Ga₂Ge₂O₇ [Fd-3m] by r²SCAN+D3(BJ) → direction-averaged optical dielectric constant 4.383, directionally averaged long-wavelength refractive index 2.093, Δn (ne − no) 0.000
Si5Ge [P21] by N12-SX → calculated band-gap energy 1.56 eV
Co₃Si₂ [R-3m] by r²SCAN → a-axis lattice constant 4.823 angstrom, lattice parameter c 17.43 angstrom, volumetric mass density 6.611 g/cc, ⟨dNN⟩ 2.308 angstrom
MgScCu₄ [F-43m] by HSE06 → electronic DOS in a window of about ±0.2 eV centered on the Fermi energy 0.421 states/eV per atom, Hill-averaged shear modulus GH 53.51 GPa, E_VRH 135.5 GPa, C11 154.0 GPa, C12 67.83 GPa, C44 61.86 GPa
Ta₂Al₃Sn [Fmmm] by HSE06 (remark: without LO-TO splitting) → highest phonon wavenumber at q = 0 (without LO–TO splitting) 368 cm-1
InAl3P4 [Amm2] by MACE-MPA-0 (machine-learned potential) → mean atomic volume 22.1 Å³ per atom
Hf₂SiO [P6₃/mmc], (0001) in-plane biaxial strain of +1.5% by r²SCAN → a-axis lattice constant 3.074 angstrom, lattice parameter c 14.38 angstrom, volumetric mass density 11.32 g/cc, ⟨dNN⟩ 2.424 angstrom, smallest first-neighbour distance of silicon 2.758 angstrom, maximum distance from Si to its first-shell neighbors 3.074 angstrom
Y₂Co₂CSi₂ [C2/m], under an applied pressure of 1.5 GPa by PBEsol (remark: without LO-TO splitting) → highest phonon wavenumber at q = 0 (without LO–TO splitting) 887 cm-1
Sc₃Al₂N₅ [R-3m], (0001) in-plane biaxial strain of +1% by PBEsol → mean atomic volume 10.2 Å³ per atom
La₂CuGe [Fm-3m] by SevenNet-l3i5 (machine-learned potential) → lowest Γ-point phonon frequency excluding acoustic modes (imaginary reported as negative) 54.16 cm-1
MgLaCu2Ge2 [P-3m1] by SevenNet-l3i5 (machine-learned potential) (remark: without LO-TO splitting) → highest phonon wavenumber at q = 0 (without LO–TO splitting) 253 cm-1
Cd₄BeTe₅ [R3m], under uniaxial strain of -1% in the [0001] direction by PBEsol → strain-induced change in total energy 0.608 meV per atom, longitudinal stress in uniaxial tension (+) or compression (−) -0.611 GPa
MgAg2SiS4 [I-4] by PBEsol → Debye characteristic temperature from elastic data 259.5 K
CdO [P6₃/m] by HSE06 (remark: doubtful: it includes the strain energy of another functional's geometry) → formation energy per atom -0.97 eV/atom; vs measured: CdO (monteponite, Fm-3m): formation enthalpy -61.7 kcal/mol, or -1.34 eV/atom (298 K)
Hf₂PdN [R-3m] by TM → formation energy per atom -1.15 eV/atom
Al₃As₂Sb [P3m1] by PBEsol (remark: without LO-TO splitting) → highest phonon wavenumber at q = 0 (without LO–TO splitting) 368 cm-1